DFT results

When a Sc–Y defect pair (Sc(Hf)–Y(Zr)) in HZO [Pc, No. 7] (an ordered alloy) is calculated with PBE0, the complex binding energy (positive means attraction) for (Sc(Hf)-Y(Zr)) (q = 0) from Sc(Hf) (q = 0) + Y(Zr) (q = 0) is 0.70 eV and the complex binding energy (positive means attraction) for (Sc(Hf)-Y(Zr)) (q = -2) from Sc(Hf) (q = -1) + Y(Zr) (q = -1) is -0.12 eV.
When a Ge–Hf defect pair (Ge(In)–Hf(In)) in bixbyite indium oxide [Ia-3, No. 206] is calculated with PBE0, the complex binding energy (positive means attraction) for (Ge(In)-Hf(In)) (q = +2) from Ge(In) (q = +1) + Hf(In) (q = +1) is -0.30 eV.
When a Mg–Sc defect pair (Mg(Si)–Sc(Si)) in 4H-silicon carbide is calculated with HSE06, the complex binding energy (positive means attraction) for (Mg(Si)-Sc(Si)) (q = +1) from Mg(Si) (q = +1) + Sc(Si) (q = 0) is 0.03 eV, the complex binding energy (positive means attraction) for (Mg(Si)-Sc(Si)) (q = 0) from Mg(Si) (q = 0) + Sc(Si) (q = 0) is 0.21 eV, the complex binding energy (positive means attraction) for (Mg(Si)-Sc(Si)) (q = -1) from Mg(Si) (q = 0) + Sc(Si) (q = -1) is 0.09 eV, the complex binding energy (positive means attraction) for (Mg(Si)-Sc(Si)) (q = -2) from Mg(Si) (q = -1) + Sc(Si) (q = -1) is -0.26 eV and the complex binding energy (positive means attraction) for (Mg(Si)-Sc(Si)) (q = -3) from Mg(Si) (q = -2) + Sc(Si) (q = -1) is -0.91 eV.
We ran HSE06 on an As–Mg defect pair (As(Si)–Mg(Si)) in quartz (silica) [P3221, No. 154] (remark: the host may rearrange around As_Si–Mg_Si(+1); the host may rearrange around Mg_Si(0)) and found that its complex binding energy (positive means attraction) for (As(Si)-Mg(Si)) (q = +1) from As(Si) (q = +1) + Mg(Si) (q = 0) is 0.99 eV.